BiMnTiO5 (#55), temperature: 300 by Boltzmann equation in r2SCAN+U -> mean relative phonon linewidth at 300 K (BTE, r2SCAN+U) 3.63 %, κ_C/(κ_P + κ_C) at T = 300 K (r2SCAN+U phonon BTE) 25.85 %
ordered K0.5Na0.5NiO2 (#1), temperature: 300 by Boltzmann equation in r2SCAN+U -> mean relative phonon linewidth at 300 K (BTE, r2SCAN+U) 2.70 %, κ_C/(κ_P + κ_C) at T = 300 K (r2SCAN+U phonon BTE) 30.00 %
LiNiO2 (C2/m), temperature: 300 by Boltzmann equation in r2SCAN+U -> mean relative phonon linewidth at 300 K (BTE, r2SCAN+U) 2.19 %, κ_C/(κ_P + κ_C) at T = 300 K (r2SCAN+U phonon BTE) 2.03 %
Mg4NiO5 (#166), temperature: 300 by Boltzmann equation in r2SCAN+U -> mean relative phonon linewidth at 300 K (BTE, r2SCAN+U) 0.90 %
MgNiO2 (Imma) by Boltzmann equation in r2SCAN+U -> mean relative phonon linewidth at 300 K (BTE, r2SCAN+U) 1.02 %
Mg3NiO4 (#221), temperature: 300, grain: 20 by Boltzmann equation in r2SCAN+U -> mean relative phonon linewidth at 300 K (BTE, r2SCAN+U) 0.87 %, κ_C/(κ_P + κ_C) at T = 300 K (r2SCAN+U phonon BTE) 1.61 %
Ni2Cr2Ti2O9 (P-3c1), temperature: 300 by Boltzmann equation in r2SCAN+U -> mean relative phonon linewidth at 300 K (BTE, r2SCAN+U) 1.78 %, κ_C/(κ_P + κ_C) at T = 300 K (r2SCAN+U phonon BTE) 6.26 %
Cu2SiO4 (I41/amd), temperature: 300 by Boltzmann equation in r2SCAN+U -> mean relative phonon linewidth at 300 K (BTE, r2SCAN+U) 1.08 %, κ_C/(κ_P + κ_C) at T = 300 K (r2SCAN+U phonon BTE) 2.72 %
CuAlO2 (Pna21) by Boltzmann equation in r2SCAN+U -> mean relative phonon linewidth at 300 K (BTE, r2SCAN+U) 10.28 %
RbCu3O2 (#164), temperature: 300 by Boltzmann equation in r2SCAN+U -> mean relative phonon linewidth at 300 K (BTE, r2SCAN+U) 8.30 %
Mg4VO5 (#139), temperature: 300 by Boltzmann equation in r2SCAN+U -> mean relative phonon linewidth at 300 K (BTE, r2SCAN+U) 0.79 %, κ_C/(κ_P + κ_C) at T = 300 K (r2SCAN+U phonon BTE) 1.55 %
FeAlF6 (#148), temperature: 300 by Boltzmann equation in r2SCAN+U -> mean relative phonon linewidth at 300 K (BTE, r2SCAN+U) 1.80 %, κ_C/(κ_P + κ_C) at T = 300 K (r2SCAN+U phonon BTE) 4.00 %